{"formula": "V₂CoRh", "sg": "P4/mmm, #123", "xc": "r²SCAN", "V 3d orbital occupancy per atom": 3.9, "centroid of the occupied V 3d PDOS (EF = 0) [eV]": -1.96, "Co 3d orbital occupancy per atom": 7.7, "centroid of the occupied Co 3d PDOS (EF = 0) [eV]": -2.60, "Rh 4d orbital occupancy per atom": 8.2, "centroid of the occupied Rh 4d PDOS (EF = 0) [eV]": -3.25}
{"formula": "Sc12RhIn3", "sg": "P4/mmm", "xc": "r²SCAN", "Sc 3d projected DOS at the Fermi level (states/eV per Sc atom)": 0.82, "Rh 4d projected DOS at the Fermi level (states/eV per Rh atom)": 0.28, "In 5s projected DOS at the Fermi level (states/eV per In atom)": 0.008, "In 5p projected DOS at the Fermi level (states/eV per In atom)": 0.25}
{"formula": "Mn₃Al₅", "sg": "I4/mmm, #139", "xc": "r²SCAN", "Im ε_inter at ħω = 3 eV": 17, "Im ε_inter at ħω = 5 eV": 10}
{"formula": "YScSb", "sg": "P4/nmm, #129", "xc": "r²SCAN", "formation energy [eV atom⁻¹]": -1.0}
{"formula": "Cu₂Fe₅(PO₄)₆", "sg": "P1̄, #2", "xc": "r2SCAN+U", "C45 [GPa]": 1.4, "C46 [GPa]": -3.8, "C56 [GPa]": 1.5}
{"formula": "RuSeS", "sg": "P2₁3, #198", "xc": "r2SCAN + spin-orbit coupling", "spin splitting of the valence band [meV]": 31, "conduction-electron spin splitting [meV]": 0.00}
{"formula": "Y₅GeBi₄", "sg": "I4/m, #87", "xc": "r2SCAN+rVV10", "CIE L*": 65, "CIELAB red-green coordinate a*": 2, "b* value": -3, "CIELAB chroma C*": 4}
{"formula": "Rb₄As₂S₅", "sg": "Cm, #8", "xc": "r2SCAN+rVV10", "splitting of the top two valence bands [eV]": 0.13}
{"formula": "MnS (manganese sulfide)", "sg": "Amm2, #38", "xc": "r²SCAN", "electron effective mass along the a axis [m_0]": 0.57, "c-axis electron effective mass [m_0]": 1.3, "me*[010] [m_0]": 1.6}
{"formula": "Mn₂RhSi", "sg": "I4̄m2, #119", "xc": "r²SCAN", "CIE L*": 78, "CIELAB red-green coordinate a*": 0.00, "b* value": 1, "CIELAB chroma C*": 1}
{"formula": "La12InSi5", "sg": "Immm", "xc": "r²SCAN", "electric field gradient Vzz at In [×10²¹ V/m²]": 5.99, "asymmetry parameter η of the In EFG tensor": 0.92, "modulus of the indium nuclear quadrupole coupling e²Qq/h [MHz]": 112, "highest NQR transition frequency for In [MHz]": 17.3}
{"formula": "W2RhPt", "sg": "Pmm2", "xc": "r²SCAN", "remark": "metallic, and in good metals electrons carry most of the heat", "Pugh ratio (K/G)": 1.86, "longitudinal speed of sound [km s⁻¹]": 5.45, "shear sound velocity [km s⁻¹]": 3.05, "average sound velocity [km s⁻¹]": 3.40, "Debye temp. [K]": 411, "κL,min [W/mK]": 1.1}